harmonic transition-state theory on r²SCAN+rVV10//rev-vdW-DF2 gives the reaction RuOF4* → RuF4* + O* on Ru(0001) precovered with 9.8 O per nm² (1.02 nm² cell) (remark: the same calculation in rev-vdW-DF2 missed its lab check on clean surfaces' barriers; the layer rearranges into a higher form than its reference, and a lower one may exist; may be too fast, as any rise to the separated fragments isn't counted) a log10 of the forward rate constant in s⁻¹ (200 °C) of 9.1, a log10 of the forward rate constant in s⁻¹ (300 °C) of 9.7 and a log10 of the forward rate constant in s⁻¹ (400 °C) of 10.2.